Simulation summary

- 4H-SiC in P6$_3$mc, phosphorus interstitial: DD-RSH-CAM nearest-neighbour P–C distance, charge state +3 1.80 Å, nearest-neighbour P–C distance, charge state +1 1.78 Å, nearest-neighbour P–C distance, charge state -1 1.75 Å